Calculated properties

We ran PBE on Y6TaNbO14 [C2/m] (remark: doubtful: the cell and its end members may not have kept one structure) and found that its energy of mixing from Y3TaO7 and Y3NbO7 in the Cmcm structure is 0.024 meV/atom.